Calculated properties

1. ZrC in Fm-3m, Ni migration by the interstitial mechanism: DFT-r2SCAN (remark: not checked against measurements) migration barrier (in all three dimensions) 1.02 eV, solution energy at the highest saddle (against bulk Ni) 5.34 eV
2. c-BAs, C-vacancy pair (C_As–V_B), charge state 0, C_3v symmetry: RPBE at r2SCAN's lattice (remark: another spin is lower in r2SCAN) mean distance from C to 3 B neighbours (for the defect's C, 64-site cell, one k-point) 1.620 Å
3. gaseous BMe2(StBu), name: (tert-butanethiolato)dimethylborane: binary-encounter-Bethe (BEB) theory on G0W0 levels//ωB97X-D3(BJ) (remark: not checked against measurements) total electron-impact ionization cross section at 10 eV 0.122 Å², total electron-impact ionization cross section at 12 eV 0.892 Å², total electron-impact ionization cross section at 15 eV 3.38 Å², total electron-impact ionization cross section at 20 eV 9.13 Å², total electron-impact ionization cross section at 30 eV 17.2 Å², total electron-impact ionization cross section at 50 eV 23.3 Å²
4. amorphous In-Ga-Zn oxide (In:Ga:Zn = 2:1:2), In atom (bonded to 6 O; to 5 O without the defect; 3.71 Å from the defect) at an O vacancy (charge +2; the missing O was bonded to 3 In; nearest metals In at 2.3 Å, In at 2.4 Å, In at 2.5 Å, Zn at 3.2 Å and In at 3.4 Å): DFT-r2SCAN (remark: such values missed their lab check, which had only other elements; a learned potential made the glass; includes a lasting rearrangement of the glass) quadrupole coupling C_Q of ¹¹⁵In -230 MHz, field-gradient asymmetry η 0.82
5. ordered Mg0.5Zn0.5O in Pmc21, Cd replacing Zn (Cd_Zn), chemically ordered alloy: DD-RSH-CAM distance from the Cd atom to its nearest neighbour, O (charge +1) 2.09 Å, displacement of the Cd atom from the lattice site (charge +1) 0.27 Å, distance from the Cd atom to its nearest neighbour, O (charge 0) 2.14 Å, displacement of the Cd atom from the lattice site (charge 0) 0.02 Å
6. NiAl(110) (clean surface), Cl atom (bonded to Ta) of intact adsorbed TaCl5, surface concentration Γ = 1.08 nm⁻²: PBEsol ΔSCF on r2SCAN+rVV10 geometries (remark: not checked against measurements; a charge-transfer final state, so the main line may lie higher) core-level Cl 2p3/2 binding-energy shift (relative to Cl bonded to Ta in gaseous TaCl5, a mean over 5 such atoms, after adding the adsorbate-free surface's work function) -3.39 eV
7. bare Ir(111), band of the symmetric Ru-C stretch of CH bonded to two C and Ru (one mode per cell) at the reacting site after the step RuCp2 → Ru(C5H5)* + C5H5*, 1.0 nm² cell: DFT-PBEsol (remark: such values missed their lab check in r2SCAN+rVV10; the product may have lower forms) harmonic wavenumber 323 cm-1
8. SiHI2 adsorbed on Si-terminated Mo3Si(110) precovered with 8.9 Cl per nm², 1.35 nm² cell: r2SCAN+rVV10//rev-vdW-DF2 (remark: the same calculation in rev-vdW-DF2 missed its lab check on clean surfaces; the surface itself rearranges; an adsorbed state may be short-lived) change in adsorption energy from the clean surface (positive if weaker) 2.61 eV